Task: estimate the r²SCAN with half a core hole result for an O atom (neighbours Ga at 1.84 Å (which has 4 O), Ga at 1.86 Å (4 O), In at 2.16 Å (6 O)) in a-InGaZnO (In:Ga:Zn = 1:3:2) (quenched sample no. 4, free of defects, convolved with a 1 eV broadening function, energies calibrated on the observed peak of ZnO) (remark: not checked against measurements; a learned potential made the glass).
Answer: X-ray absorption cross-section σ at O K-edge peak 1 of 3 1.10 Mb, O K-edge XAS intensity at the top of peak 2 of 3 (as a cross section) 1.27 Mb and peak absorption cross section σ_peak at the oxygen K edge (3rd peak out of 3) 0.54 Mb

Task: estimate the r²SCAN ΔSCF on r²SCAN+rVV10 geometries result for an N atom (in C7H11HfN; bonded to 2 C and Hf, and to Zr of the surface) of the adsorbed product of the step O-H* + O-Hf(C5H5)(NMe2)2* → (O)2Hf(C5H5)(NMe2)* + HNMe2 (earlier: HfCp(NMe2)3 binds at O-H and loses NMe2 as HNMe2) on hydroxylated monoclinic ZrO2(-111), with 4.5 bridging OH per nm² (coverage 0.75 per nm²) (remark: its lab check passed, but had no case like this; the product may have lower forms).
Answer: BE(N 1s) relative to E_vac of the surface prior to adsorption (single-line experimental calibration) 402.85 eV

Task: estimate the r²SCAN ΔSCF on r²SCAN+rVV10 geometries result for a Mo atom (in Cl2HMoO; bonded to O, H and 2 Cl, and to Ge of the surface) of reacted MoO2Cl2 (split into Cl2HMoO (with H from the slab, on Ge) and O (on Si)) on Si0.5Ge0.5(100)-(2×1) slab whose dimer atoms each carry one H (0.82 nm⁻² coverage) (remark: not checked against measurements; one random arrangement of the alloy; other products may be lower; less sure for a transition metal in a compound).
Answer: initial-state term of the Mo 3d5/2 BE shift against Mo with bonds to 2 O and 2 Cl in MoO2Cl2 vapour -1.37 eV

Task: estimate the r²SCAN+rVV10 result for the reaction Si-CH3 + HF → Si-F + CH4 of one molecule with one Si-CH3 bond in amorphous SiC:H dielectric whose H atomic fraction is 42% (represented by Si40C44H60) (at one 1.88 Å bond picked for a low transition state, with the attacked Si bonded to 2 C and 2 Si, and the leaving C to 3 H and 1 Si at angles of 108°, 109° and 114° to the bond, at the transition state) (remark: the glass is a bond-switching model).
Answer: Bader atomic charge Q of the attacked silicon centre 1.07 e, partial charge (Bader) on the leaving C -0.59 e, atoms-in-molecules (AIM) net charge of the molecule's fluorine -0.78 e and AIM charge on the hydrogen atom being transferred 0.41 e